DFT results

VSi2 in P6222, O trapped at a vacancy of Si, O next to 1 Si and 2 V | r2SCAN meta-GGA | nearest O–Si separation: 1.71 angstrom | nearest O–V separation: 1.91 angstrom | distance from O to the nearest ideal Si lattice site (vacant): 1.15 angstrom